Calculated properties

With DFT (r2SCAN), we obtain for Ti2SiAs3 (space group P-4m2, tetragonal) a density of states within about 0.4 eV of the Fermi level of 0.314 states/eV per atom.

Calculations on In5NAs2Sb2 (space group Cm, monoclinic) with TM yield a density of states within about 0.4 eV of the Fermi level of 0.120 states/eV per atom.